Simulation summary

SiOCH model surface of methylated a-SiO₂ (2.8 Si-CH₃/nm², 1.4 OH/nm²), reaction O-H* + AlH3(NMe3) → O-AlH2(NMe3)* + H2 (AlH3(NMe3) = trihydrido(trimethylamine)aluminium), surface cell area 1.45 nm² | ωB97M-V//r2SCAN+rVV10 (remark: r2SCAN+rVV10 missed its lab check on barriers; one patch of a glass that a learned potential made; the slab may have a lower form) | activation barrier relative to the adsorbed state 0.61 eV | transition-state energy referenced to the reactants at infinite separation -0.19 eV